At the r2SCAN level, the O-decorated hcp Ru (10 -6 -4 1)/(8 -6 -2 -9) 70° asymmetric GB (most stable arrangement found, 1.99 solute atoms per nm²) (remark: not checked against measurements; the solute changed the boundary's structure) shows a segregation energy from its most stable site in bulk Ru (negative if bound) (mean per solute atom) of -2.72 eV.

According to ωB97M-V//ωB97X-D3(BJ), the formation of the GeH3⁺/SH⁻ ion pair in electron collisions with free GeH3(SH) molecules (remark: not checked against measurements) has a thermochemical threshold energy at 0 K of 8.91 eV.

At the r2SCAN level, an interstitial Ar atom in CuAu-ordered Ga0.5Al0.5As (space group P-4m2) (ordered phase of the alloy) shows a Bader charge of the Ar atom (defect charge 0) of -0.21 e.

At the scalar-relativistic Hartree-Fock level, an isolated pair of neutral Be and Nb atoms (lowest electronic state found, relative to the separate atoms) (remark: not checked against measurements) shows an interaction energy (1.4 Å apart) of 8.539 eV, an interaction energy (1.5 Å apart) of 5.937 eV, an interaction energy (1.6 Å apart) of 4.032 eV, an interaction energy (1.8 Å apart) of 1.699 eV, an interaction energy (2 Å apart) of 0.566 eV and an interaction energy (2.2 Å apart) of 0.118 eV.

According to binary-encounter-Bethe (BEB) theory on Hartree-Fock orbitals with an ωB97M-V threshold, gaseous Fe(dmbd) (name: (2,3-dimethylbutadiene)iron) (remark: not checked against measurements; its ionization threshold is unsure; Hartree-Fock's electronic state may differ from DFT's) has a total electron-impact ionization cross section at 8 eV of 0.505 Å², a total electron-impact ionization cross section at 10 eV of 1.45 Å², a total electron-impact ionization cross section at 12 eV of 2.32 Å², a total electron-impact ionization cross section at 15 eV of 3.93 Å², a total electron-impact ionization cross section at 20 eV of 7.54 Å² and a total electron-impact ionization cross section at 30 eV of 12.8 Å².

At the HSE06 level, B on Ga's site next to a vacancy of As in zinc-blende GaAs (space group F-43m) (in its lowest form at each charge) shows a transition level above the valence band top at a hydrostatic volume change of -1.5% (+3/+1) of 0.057 eV, a transition level above the valence band top at a hydrostatic volume change of +1.5% (+3/+1) of 0.269 eV, a transition level above the valence band top at +2% biaxial strain in the (001) plane in the most favourable orientation (+3/+1) of 0.162 eV, a transition level above the valence band top at -1% strain under uniaxial stress along [110] in the most favourable orientation (+3/+1) of 0.023 eV and a transition level above the valence band top at +1% strain under uniaxial stress along [110] in the most favourable orientation (+3/+1) of 0.155 eV.

According to optB88-vdW//rev-vdW-DF2, the reaction Ta(CO)2* → Ta(CO)* + CO* on Si-terminated TaSi2(10-12) (remark: the same calculation in rev-vdW-DF2 missed its lab check; the barrier may be too low, as DFT didn't follow the whole path) has an activation barrier from the adsorbed reactant of 0.53 eV.

According to LDA, Ca-doped SrTiO3 perovskite (5 Ca replacing Sr per 8 f.u.) (one quasi-random cell, stress-free, space group Pm, pseudocubic axes a ≤ b ≤ c, single domain at 0 K and fixed strain) (remark: the same calculation in r2SCAN+rVV10 missed its lab check; the perovskite cell's tilts and polarity may come from its cation order; the cell is polar, so this may be a frozen ferroelectric's response; omits the quantum motion that keeps real SrTiO3 non-polar) has a permittivity between fields of ±1 MV/cm (along a) of 156, a polarization induced by 1 MV/cm (along a) of 13.71 μC/cm² and an energy density stored at 1 MV/cm (along a) of 5.91 J/cm³.

At the RPBE//rev-vdW-DF2 level, Al(CH3)3I adsorbed on Mo(321) (remark: the same calculation in rev-vdW-DF2 missed its lab check; some starts fell apart, so it may be short-lived) shows a formation energy (against Al(s), CH4(g), HI(g) and H2(g)) of -0.08 eV.

According to RPBE on rescaled rev-vdW-DF2 geometries, N in place of one Ni atom 3.3 Å below the Ni/Si-terminated NiSi(010) surface (axes b < a < c, N relaxes off the site) (remark: the same calculation in rev-vdW-DF2 missed its lab check on pure metals) has a substitution energy (N taken from gaseous NH3 minus 3/2 H2, Ni returned to ferromagnetic solid Ni) of 2.95 eV and a segregation energy (from the like site 5.0 Å deep, negative if this site is favored) of -0.28 eV.

At the HSE06 level, a-Al2O3/a-InGaZnO4 interface with a nearby oxygen vacancy (0.2 Å into the a-InGaZnO4 from interface 1) (remark: one site in one model; shallow levels aren't counted; a lower structure may be missing) shows a stable charge across the gap of amorphous InGaZnO4 of 2 e.

At the TASK level, a-HfO2/a-In2O3 interface with a nearby oxygen vacancy (0.6 Å into the a-In2O3 from interface 1) (remark: one site in one model; a metastable level in HSE06; the glass itself may hold the carrier; the same calculation in HSE06 missed its lab check) shows a transition level above valence band of amorphous In2O3 (+1/0) of 1.25 eV.